tetragonal WSi2 (I4/mmm, no. 139) / DFT-r2SCAN / net magnetic moment 0.00 μB per atom
GeAs2S6 (R3, no. 146) / r2SCAN+rVV10, without spin-orbit coupling, over all directions / mean electron effective mass 0.30 electron masses
Ho4Cd (I4/mmm, no. 139) / vdW-DF-cx / volume 27.3 Å³ per atom
Ba3Hf2O7 (I4/mmm, no. 139) / DFT-r2SCAN / highest vibration at Γ, without the longitudinal shift 673 cm⁻¹ / scattering efficiency of the strongest Raman line between 120 and 400 cm⁻¹ 24.6 10⁻⁹ per cm and steradian / share of the strongest Raman line between 120 and 400 cm⁻¹ in the spectrum's area 24 % / scattering efficiency of all the Raman lines between 120 and 400 cm⁻¹, longitudinal ones aside 56.2 10⁻⁹ per cm and steradian
Cu2CoSiO5 (P2_1, no. 4) / r2SCAN+U / largest atomic moment 2.60 μB / magnetisation 0.00 T / lead of parallel spins over the best other order -18 meV per magnetic atom
K2Ga3 (I4/mmm, no. 139), start: r²SCAN / GW (G0W0@r2SCAN) / calculated band gap 0.87 eV
chalcopyrite BeSnP2, temperature: 300, grain: 20, mass of: P, mass: 74.9 / Boltzmann equation in r2SCAN+rVV10, with P's mass set to 74.9 / share of the lattice thermal conductivity that is tunnelling between modes at 300 K by the Boltzmann equation in r2SCAN, with one element's mass changed 0.40 % / share of the heat-carrying phonons' scattering that is by four-phonon collisions at 300 K by the Boltzmann equation in r2SCAN, with one element's mass changed 6.8 % / free path beyond which half of the heat is carried at 300 K by the Boltzmann equation in r2SCAN, with one element's mass changed 262.5 nm / lattice thermal conductivity along a at 300 K by the Boltzmann equation in r2SCAN, with one element's mass changed 32.01 W/(m K) / lattice thermal conductivity along b at 300 K by the Boltzmann equation in r2SCAN, with one element's mass changed 32.01 W/(m K) / lattice thermal conductivity along c at 300 K by the Boltzmann equation in r2SCAN, with one element's mass changed 30.90 W/(m K)
Mg3MoO6 (R-3, no. 148), wavelength: 850, thickness: 1000, diameter: 20, bias: 1, gap: HSE06, bands: hse06 / a photodiode's simulation (drift-diffusion, with HSE06's gap and carriers and r2SCAN's spectrum) / quantum efficiency at 850 nm 0.00 % / bandwidth-efficiency product 0.00 GHz
Ag2InGaS4 (I-4, no. 82), gap: HSE06, wavelength: 248, thickness: 500 / r2SCAN with independent particles and HSE06's gap, at long wavelengths / long-wave refractive index by independent particles 2.43 / long-wave birefringence by independent particles 0.032
Cu2CdSiTe2Se2 (Fmm2, no. 42) / DFT-HSE06 / calculated least direct gap 1.18 eV
Ba2Cu(AsO4)2 (C2/m, no. 12) / r2SCAN+U / free path beyond which half of the heat is carried at 300 K by the Boltzmann equation in r2SCAN+U 13.9 nm / share of the heat-carrying phonons' scattering that is by four-phonon collisions at 300 K by the Boltzmann equation in r2SCAN+U 17.8 %
ZnGeAsP (I2_12_12_1, no. 24) / DFT-r2SCAN / density 4.78 g/cm³ / energy above competing phases 7 meV/atom / cohesive energy 3.15 eV/atom